DFT results

CoPdNi4Si12 (Cmmm) was studied in DFT-r2SCAN, where its mean separation ⟨d⟩ between palladium and its 8 closest neighbors equals 2.445 angstrom.